First-principles data

According to r2SCAN+rVV10 with HSE06 band edges, cubic Si(110) covered by cubic Rb₂S(110) has a valence band discontinuity ΔE_v (positive if higher in Rb₂S) of -1.85 eV and a conduction band discontinuity ΔE_c (positive if higher in Rb₂S) of -0.01 eV.
According to r2SCAN with HSE06 band edges, a Nb₃Pb/SiGe(110) stack (remark: this method failed its lab check) has an n-type Schottky barrier of 0.70 eV and a p-type Schottky barrier of 0.33 eV.
At the HSE06 + spin-orbit coupling level, the interface of Zn₀.₁₂₅Cd₀.₆₂₅Mg₀.₂₅Te with InₓAl₁₋ₓSb (x = 0.875), (110) orientation, at the in-plane lattice constant of InSb shows a valence band discontinuity ΔE_v (positive if higher in Zn₀.₁₂₅Cd₀.₆₂₅Mg₀.₂₅Te) of -0.845 eV, a calculated E_g(Zn₀.₁₂₅Cd₀.₆₂₅Mg₀.₂₅Te) of 1.594 eV and a calculated E_g(In₀.₈₇₅Al₀.₁₂₅Sb) of 0.216 eV.
According to r2SCAN+rVV10 with HSE06 band edges, orthorhombic MoO₃(100) covered by tetragonal La₂O₂Te(101) has a valence band discontinuity ΔE_v (positive if higher in La₂O₂Te) of 2.41 eV and a conduction band discontinuity ΔE_c (positive if higher in La₂O₂Te) of 1.82 eV.
According to r2SCAN+rVV10 with HSE06 band edges, a tetragonal CoSn₂(101) contact on rhombohedral In₆WO₁₂(123̄1̄) (remark: this method failed a lab check: a barrier's change between two metals on one substrate) has an n-type Schottky barrier of 0.46 eV and a p-type Schottky barrier of 3.26 eV.
At the r2SCAN with HSE06 band edges level, TaB on β-Ga2O3(010) (remark: this method failed its lab check) shows an n-type Schottky barrier of 0.04 eV and a p-type Schottky barrier of 4.14 eV.
According to r2SCAN+rVV10 with HSE06 band edges, Nb(110) bonded to K-terminated KMgF₃(001) (remark: the interface didn't stay intact) has an n-type Schottky barrier of 3.05 eV.
At the r2SCAN with HSE06 band edges level, a largely disordered Zn₃Ir electrode on amorphous Al₂O₃, interfacial oxygen 4.5 nm⁻² (remark: a learned potential made the glass; doubtful) shows a p-type Schottky barrier of 3.428 eV.
At the r2SCAN with HSE06 band edges level, NbC on AlN(10-10) (remark: this method failed its lab check) shows an n-type Schottky barrier of 2.62 eV and a p-type Schottky barrier of 2.99 eV.
At the r2SCAN with hybrid band edges level, amorphous Si₀.₆Ga₀.₄O₁.₈ deposited on 4H-SiC (remark: a learned potential made the glass) shows a valence band offset (VBO, hole barrier) of 3.306 eV.
At the r2SCAN+rVV10 with HSE06 band edges level, Fm-3m Au(100) on P42/ncm AuBr(001) (remark: this method failed a lab check: a barrier's change between two metals on one substrate) shows an n-type Schottky barrier of 1.36 eV and a p-type Schottky barrier of 1.14 eV.
According to r2SCAN, a RuZn₃/Si(001) stack has an interfacial energy of 0.70 J/m2.
At the r2SCAN level, a W₃Pb electrode on amorphous HfSiO₄ (remark: a learned potential made the glass) shows a work function of the metal surface exposed by separating the interface of 4.274 eV and an unrelaxed work of separation of 0.233 J/m2.
At the r2SCAN+rVV10 level, orthorhombic Sr₂PdO₃(101) with a tetragonal NaMgAs(101) overlayer shows a work of separation (WoS) of 0.97 J/m2, a minimum interfacial distance of 1.90 Å and an interface dipole Δ of 1.31 eV.
According to r2SCAN, YAg on 6H-SiC(000-1) has an interfacial energy of 1.55 J/m2.
At the r2SCAN level, a NiAl/InGaAs₂(110) stack shows an interfacial energy of 1.33 J/m2.